According to GGA-PBEsol, CuMnVF6 (P42nm) has a formation energy of -2.18 eV per atom. According to r²SCAN, L12 Pt3Zn (Pm-3m) (+3% uniaxial strain along [001]) (remark: doubtful) has a mean Fermi velocity of 4.133 10⁵ m/s. At the r2SCAN+rVV10 level, AlB2N3 (Fmm2) (at 2 GPa) (remark: without LO-TO splitting) shows a highest zone-center phonon frequency of 1235 cm⁻¹. According to HSE06@PBE, a 2D slab of ordered W0.5Mo0.5S2 (-1.5% biaxial strain in its plane) has a computed band gap of 2.39 eV. At the PET-OMat-S+D3(BJ) (machine-learned potential) level, Ga2PAs (P3m1) (-0.8% uniaxial strain along [0001]) shows a volume of 21.4 Å³ per atom. According to PET-OMat-S (machine-learned potential), Lu3Sc5Se (P-62m, no. 189) (remark: without LO-TO splitting) has a highest zone-center phonon frequency of 211 cm⁻¹. According to AM05, BiRuO3 (R3c, no. 161) (remark: doubtful: it includes the strain energy of another functional's geometry) has a formation energy of -0.88 eV per atom. At the HSE06 level, a 2D slab of SnSe2 shows an ionization potential of 6.49 eV.